formula & system & method & remark & mixing energy relative to isostructural WS₂ and TaS₂ sheets [meV atom⁻¹] \\
\hline
TaW₂S₆ & nanosheet & PBE+SOC & doubtful: it includes the strain energy of another functional's geometry & 8.375 \\
Ta2WS6 & sheet & PET-MAD-S 1.6 (machine-learned potential) & doubtful: the cell and its end members may not have kept one structure & -8.660 \\